With r2SCAN+rVV10, we obtain for a Hf atom (bonded to 2 Cl and 10 C) of intact adsorbed HfCp2Cl2 on bare Cu(111) surface (coverage 1.14 per nm²) a minimum bond distance r<sub>min</sub>(Hf–Cl) of 2.40 Å, a longest Hf–Cl bond length of 2.47 Å, a minimum bond distance r<sub>min</sub>(Hf–C) of 2.47 Å, a longest Hf–C bond length of 2.52 Å and a vertical distance above the highest heavy atom of the adsorbate-free surface of 4.4 Å.

Calculations on the complex formed by the H interstitial and the O interstitial in zincblende Si<sub>0.5</sub>Ge<sub>0.5</sub> (an ordered alloy, in its lowest form at each charge) with DD-r2SCAN (remark: not checked against measurements) yield a (+1/-1) transition level above the valence band of 0.56 eV, a dε(+1/-1)/dP, referenced to the VBM of -16 meV/GPa and a pressure derivative of the (+1/-1) level depth below the conduction-band minimum of -1 meV/GPa.

With ωB97M(2)//PBE0-D3(BJ), we obtain for the gas-phase reaction GeH3(OMe) → GeH2 + MeOH (remark: not checked against measurements) a ΔH^‡(298 K), single step of 237.4 kJ mol⁻¹.

With DFT-r2SCAN, we obtain for the Co interstitial in m-hafnium oxide (net spin 0 μB at charge -1 and 1 μB at charge -2) (remark: a lower electronic state was found; one charge is never the lowest (negative U); one charge would lose its carrier to a band; such energies were too low in their lab check) a vertical excitation energy from the defect level to the CBM, initial charge state -2 of 2.83 eV.

Calculations on a suspended (110)-oriented film, 4.04 nm in thickness, of cubic tungsten (W) (Im-3m) (18 atomic layers, 300 K, current along [1-1-1]) with DFT-r2SCAN (remark: not checked against measurements) yield a ballistic conductance per unit width at E − E<sub>F</sub> = -0.2 eV of 44.0 G₀/nm, a ballistic conductance per unit width at E − E<sub>F</sub> = -0.1 eV of 44.3 G₀/nm, a ballistic conductance per unit width at E − E<sub>F</sub> = +0.1 eV of 49.2 G₀/nm and a ballistic conductance per unit width at E − E<sub>F</sub> = +0.2 eV of 54.2 G₀/nm.

With B3LYP-D4/C-PCM, we obtain for the first transition state in the aqueous cleavage of the Ge-O bond of Ge(OH)3-OSi(OH)3 (a cluster model of SiGe's oxide) by water (3 further explicit waters, in pure water, associative path; at this point: Ge-O forms) a Ge-O bond distance (bond to the leaving group) of 1.761 Å, a magnitude of the imaginary wavenumber of 76 cm^-1, an interatomic distance r(Ge-O) for the developing bond of 2.508 Å and an angle between the incoming and leaving groups at the reaction center of 81 deg.

Calculations on Sc_Al–O_N pair at the 180° (10-10) domain wall in wurtzite AlN (the zigzag inversion boundary IDB*, charge +1, defect at (0.333, 0.667, 0) and (0.667, 0.333, 0) of the non-polar parent's cell, one defect per 93 Å² of wall, wall moving held flat) with PBEsol on r2SCAN+rVV10 geometries (remark: not checked against measurements; uncorrected for its images' field, which can attract the wall) yield an energy barrier for the domain wall to step through the defect in the easier direction of 2.307 eV, a ΔE‡ of the domain-wall step through the defect, harder direction of 2.322 eV, a highest overall energy barrier for domain-wall motion past the defect in the easier direction of 2.982 eV and a highest overall energy barrier for domain-wall motion past the defect in the harder direction of 3.040 eV.

Calculations on aniline adsorbed on TiN(111) capped by 1 ML O in the next-layer N positions, with one in three O bearing H (0.93 nm² cell, gas at 10 Pa) with transition-state theory on optB88-vdW//r2SCAN+rVV10 (remark: not checked against measurements) yield a log10 of the equilibrium fractional coverage by the intact molecule at 250 °C, ignoring reactions of -3.9.